Calculated properties

Crystal & Case & Method & Shortest Se–C interatomic distance [Å] & Selenium–nitrogen distance [Å] \\
\hline
gaseous SeMe(NEt2)⁻ & doublet, in loosely held pieces, anion of: (diethylamido)(methyl)selenium & ωB97X-D3(BJ) & 1.964 & 4.242 \\